{"formula": "Zn2Ag2Pb3P4", "sg": "P-3m1", "xc": "v2-sregTM", "density of states within about 0.4 eV of the Fermi level [states/eV per atom]": 0.166}
{"formula": "Cd2GeSiAs4", "sg": "P1", "case": "at the lattice parameters of Hg2GeSiAs4", "xc": "DFT-r2SCAN", "density of states within about 0.4 eV of the Fermi level [states/eV per atom]": 0.177}
{"formula": "ordered TaTe1.75S0.25", "sg": "Pm", "case": "biaxially strained by +1.5% in the (001) plane", "xc": "rev-vdW-DF2", "density of states within about 0.4 eV of the Fermi level [states/eV per atom]": 0.555, "energy relative to the unstrained cell [meV/atom]": 4.799, "mean in-plane stress, positive in tension [GPa]": 1.983}
{"formula": "CuNi5Sb2", "sg": "R-3m", "case": "50% unlike-species pairs, R-3m ordering", "xc": "DFT-r2SCAN", "density of states within about 0.4 eV of the Fermi level [states/eV per atom]": 0.782, "energy relative to the R-3m order with 100% unlike pairs [meV/atom]": 114.8}
{"formula": "PbZnY", "sg": "P63/mmc", "case": "biaxially strained by -0.75% in the (11-20) plane", "xc": "DFT-PBEsol", "density of states within about 0.4 eV of the Fermi level [states/eV per atom]": 0.203, "energy relative to the unstrained cell [meV/atom]": 0.998, "mean in-plane stress, positive in tension [GPa]": -0.929}
{"formula": "FeTaP", "sg": "Pnma", "xc": "DFT-PBEsol", "density of states within about 0.4 eV of the Fermi level [states/eV per atom]": 0.428}
{"formula": "Mo6Ti7", "sg": "R-3m", "case": "at the lattice parameters of Ti7Cr6", "xc": "DFT-PBEsol", "density of states within about 0.4 eV of the Fermi level [states/eV per atom]": 0.774}
{"formula": "In3Cu4Ni4Co", "sg": "P3m1", "case": "pressure: 3 GPa", "xc": "SCAN+rVV10", "density of states within about 0.4 eV of the Fermi level [states/eV per atom]": 0.480, "spin polarisation near the Fermi level [%]": -15.17, "largest spin moment on one atom [μB]": 1.968}
{"formula": "SnRh4Sc2Ge", "sg": "P4/nmm", "xc": "DFT-r2SCAN", "remark": "doubtful", "density of states within about 0.4 eV of the Fermi level [states/eV per atom]": 0.305}
{"formula": "HfPt6Ge4", "sg": "P-6m2", "xc": "DFT-r2SCAN", "density of states within about 0.4 eV of the Fermi level [states/eV per atom]": 0.302, "shear modulus (Hill average) [GPa]": 40.62, "Young's modulus (Hill average) [GPa]": 112.8, "elastic constant C11 [GPa]": 211.4, "elastic constant C12 [GPa]": 129.7, "elastic constant C13 [GPa]": 157.5}
{"formula": "TaNb11", "sg": "Cmmm", "case": "pressure: 3 GPa", "xc": "DFT-r2SCAN", "density of states within about 0.4 eV of the Fermi level [states/eV per atom]": 1.353}
{"formula": "CrPd2Ni", "sg": "I-4m2", "xc": "DFT-r2SCAN", "density of states within about 0.4 eV of the Fermi level [states/eV per atom]": 1.107, "spin polarisation near the Fermi level [%]": -19.16, "largest spin moment on one atom [μB]": 3.357}
{"formula": "Pt2Al", "sg": "Pmma", "xc": "TASK", "density of states within about 0.4 eV of the Fermi level [states/eV per atom]": 0.218}
{"formula": "ZnLi3Rh8Ge4", "sg": "I4/mmm", "xc": "DFT-r2SCAN", "density of states within about 0.4 eV of the Fermi level [states/eV per atom]": 0.252, "shear modulus (Hill average) [GPa]": 77.95, "Young's modulus (Hill average) [GPa]": 200.6, "elastic constant C11 [GPa]": 289.3, "elastic constant C12 [GPa]": 127.0, "elastic constant C13 [GPa]": 91.16}
{"formula": "Ti4HfN", "sg": "C2/c", "case": "biaxially strained by +2.4% in the (010) plane", "xc": "DFT-PBEsol", "density of states within about 0.4 eV of the Fermi level [states/eV per atom]": 0.969, "energy relative to the unstrained cell [meV/atom]": 11.16, "mean in-plane stress, positive in tension [GPa]": 4.935}
{"formula": "vanadium digermanide (VGe2)", "sg": "Pnma", "xc": "DFT-PBEsol", "density of states within about 0.4 eV of the Fermi level [states/eV per atom]": 0.708, "shear modulus (Hill average) [GPa]": 93.73, "Young's modulus (Hill average) [GPa]": 230.6, "Poisson's ratio (Hill average)": 0.230, "longitudinal speed of sound in a polycrystal [km/s]": 6.059, "transverse speed of sound in a polycrystal [km/s]": 3.589}